RPBE//rev-vdW-DF2 predicts that the reaction CH3CH2OH* → CH3CHOH* + H* on Mo(110) precovered with 2.3 (Cp) per nm² (1.75 nm² cell) (remark: any barrier to entering the layer is left out) has a transition-state energy referenced to the vapor-phase reactant of 1.35 eV.
RPBE//rev-vdW-DF2 gives the reaction Ru(dmbd)(CO)3* → Ru(CH3C(CH2)C(CH2)CH2)(CO)3* + H* on Ru(10-15) precovered with 1.2 dmbd per nm² (1.69 nm² cell, dmbd: 2,3-dimethylbutadiene) a transition-state energy referenced to the vapor-phase reactant of 0.24 eV.
optB88-vdW//rev-vdW-DF2 predicts that the reaction Rh(EtCp)(cod)* → Rh(cyclo[C(CHCH3)CHCHCHCH])(cod)* + H* on Rh(111) precovered with 10.2 H per nm² (1.57 nm² cell, cod: 1,5-cyclooctadiene) (remark: the same calculation in rev-vdW-DF2 missed its lab check on clean surfaces' barriers; any barrier to entering the layer is left out) has a transition-state energy referenced to the vapor-phase reactant of -0.93 eV.
RPBE//rev-vdW-DF2 predicts that the reaction Ir(C2H4)2(Cp)* → Ir(C2H4)2* + (Cp)* on Ir(211) precovered with 1.6 (Cp) per nm² (supercell area of 1.82 nm²) (remark: the barrier may be too high, as the path starts above the reactants' lowest state; the saddle has no imaginary mode on a rigid slab) has a transition-state energy referenced to the vapor-phase reactant of 0.71 eV and a ΔEa,app (covered − clean), with gas-phase reference states of 3.04 eV.